Simulation summary

formula & system & functional & remark & P.E. w.r.t. the resting slab and a non-interacting projectile [eV] \\
\hline
α-quartz SiO2(0001) with 9.7 geminal silanols per nm², after 9.7 exchanges per nm² of OH for F & one impact of a neutral 50 eV Ar atom, incident along the normal, on a line that passes 1.19 Å from F 1.3 Å above the top and 1.39 Å from Si at the top, slab at 0 K, at the moment of the greatest force on the projectile & r2SCAN+rVV10 on r2SCAN geometries & not checked against measurements; one trajectory, not a mean & 23.39 \\
1L-MoS2 & one impact of a neutral 50 eV Ar atom, incident at 55° from the normal, on a line that passes 1.18 Å from S at the top and 1.53 Å from S at the top, slab at 0 K, at the moment of the greatest force on the projectile & PBEsol on r2SCAN geometries & not checked against measurements; one trajectory, not a mean & 10.49 \\
reconstructed β-Si3N4(0001) without any termination & one impact of a neutral 25 eV N atom, incident along the normal, aimed at a point 0.1 Å from the highest Si atom, on a line that passes 0.10 Å from Si 0.6 Å below the top and 1.66 Å from N at the top, slab at 0 K, at the moment of the greatest force on the projectile & PBEsol on r2SCAN geometries & not checked against measurements; one trajectory, not a mean & 16.43 \\
Cl-passivated 2×1 Ge(100) surface with each dimer atom capped by a single Cl & one impact of a neutral 25 eV Ar atom, incident along the normal, aimed at a point 0.1 Å from the highest Ge atom, on a line that passes 0.70 Å from Cl 2.0 Å above the top and 0.10 Å from Ge at the top, slab at 0 K, at the moment of the greatest force on the projectile & r2SCAN+rVV10 on r2SCAN geometries & not checked against measurements; one trajectory, not a mean & 11.50 \\